rev-vdW-DF2//r²SCAN+rVV10 predicts that the reaction [C2H4S2]H* + HfCl4 → [C2H4S2]HfCl3* + HCl at a full inhibitor layer of 1,2-ethanedithiol (bound by ethanedithiol + OH* → C2H5S2* + H2O; 3.3 per nm²), less one molecule per cell, on amorphous HfO2 with 6.7 OH per nm² (1.19 nm² cell) (remark: not checked against measurements; one patch of a glass that a learned potential made) has a TS energy relative to separated reactants of -0.06 eV, a ΔE‡ (from the adsorbed state) of 1.01 eV, an energy change of reaction from isolated reactants to adsorbed products of -0.58 eV and a net reaction energy with reactants and products at infinite separation of -0.01 eV.
r²SCAN+rVV10 gives the reaction F* + MoO2Cl2 → MoO2FCl2* (bound by one of its O in the place of that F) on TiN(111), with a full layer of F in the places of the next N (0.93 nm² cell) (remark: this method missed its lab check on barriers; a higher saddle may lie on the way; the saddle may be that of another motion) a TS energy relative to separated reactants of -0.74 eV.
HSE06-D3(BJ)//r²SCAN+rVV10 predicts that the reaction [C8H18O3P]* + Mo(CO)6 → [C8H18O3P]Mo(CO)5* + CO at a full inhibitor layer of octylphosphonic acid (bound by OctPO3H2 + OH* → PC8H18O3* + H2O; 4.1 per nm²) on OH-terminated amorphous SiO2 (4.1 OH nm⁻²) (supercell area of 1.45 nm²) (remark: not checked against measurements; a higher saddle may lie on the way; one patch of a glass that a learned potential made; the slab has a lower form) has a TS energy relative to separated reactants of 2.88 eV and a ΔE‡ (from the adsorbed state) of 3.41 eV.
transition-state theory on rev-vdW-DF2//r²SCAN+rVV10 predicts that the reaction WCl5 → WCl4* + Cl* at a full inhibitor layer of aniline (bound by aniline → C6H6N* + ½ H2; 2.7 per nm²), less one molecule per cell, on bare (110) face of tungsten (1.48 nm² supercell, gas pressure 10 Pa) (remark: not checked against measurements; an upper limit; with estimated vibrations) has a log10 of the fraction of impinging molecules that react at 400 °C of 0.0.
rev-vdW-DF2//r²SCAN+rVV10 gives the reaction Ru(tmm)(CO)3 → Ru(tmm)(CO)2* + CO* (Ru(tmm)(CO)3 = tricarbonyl(trimethylenemethane)ruthenium) at a full inhibitor layer of benzenethiol (bound by PhSH → C6H5S* + ½ H2; 1.9 per nm²), less one molecule per cell, on bare (0001) face of ruthenium (supercell area of 1.57 nm²) (remark: not checked against measurements; the inhibitors move aside, over an unknown barrier) an energy change of reaction from isolated reactants to adsorbed products of -3.36 eV.